First-principles data

Within HISS+SOC, In3Ga2AsSb4 in R3m (under uniaxial strain of -2.25% in the [0001] direction) is found to have a computed direct gap E_g,dir of 0.279 eV, a ΔE vs. the undeformed cell of 5.207 meV/atom and a σ_uniaxial (tensile > 0) of -2.415 GPa.

Within DFT-HSE06, Cs3NaMoWO8 in P3m1 (-0.5% isotropic strain within the (0001) plane) is found to have a computed direct gap E_g,dir of 6.242 eV.

Within DFT-PBEsol, InGaCdO4 in Imma is found to have a computed direct gap E_g,dir of 1.130 eV.

Within r²SCANh, Sr2GeO4 in P21/m (at 6 GPa) is found to have a computed direct gap E_g,dir of 5.618 eV.

Within r²SCAN+D3(BJ), Cd4SiGeO8 in F-43m is found to have a computed direct gap E_g,dir of 1.541 eV.

Within PBE0, MgCdGe2As4 in I-4 (under uniaxial strain of +2% in the [100] direction) is found to have a computed direct gap E_g,dir of 1.576 eV, a ΔE vs. the undeformed cell of 1.915 meV/atom and a σ_uniaxial (tensile > 0) of 1.255 GPa.

Within DFT-HSE06, Cd4MgSeTe4 in R3m is found to have a computed direct gap E_g,dir of 1.399 eV.

Within evGW0@PBEsol, Ga2O3 in Pbcn (uniaxial [001] strain of +2%, laterally clamped) is found to have a computed direct gap E_g,dir of 4.409 eV. In experiments on unstrained Ga2O3 (β, C2/m), the smallest direct gap is 4.9 eV (ARPES).